Simulation summary

With DFT-r2SCAN, we obtain for N₆SmTi₄ (#12) (remark: 4f moments left out) a magnetization M of 0.00 μ_B/atom.

Calculations on Cd2ZnTe2Se (I-4m2) with r²SCAN+rVV10 yield a magnetization M of 0.00 μ_B/atom.

With r²SCAN+rVV10, we obtain for Pd3Te4 (C2/m) a magnetization M of 0.00 μ_B/atom.

With vdW-DF-cx, we obtain for Ca₃Li₄ (#187) a magnetization M of 0.00 μ_B/atom.

Calculations on half-Heusler BiNdNi with r²SCAN+rVV10 (remark: 4f moments left out) yield a magnetization M of 0.00 μ_B/atom.

With DFT-r2SCAN, we obtain for CoFe₂Sn₃ (#65) a magnetization M of 1.11 μ_B/atom.

With DFT-r2SCAN, we obtain for Cr₂HgO₄ (#227) (remark: the magnetic order is undecided) a magnetization M of 0.86 μ_B/atom.

With DFT-r2SCAN, we obtain for SrY2O4 (Pnma) a magnetization M of 0.00 μ_B/atom.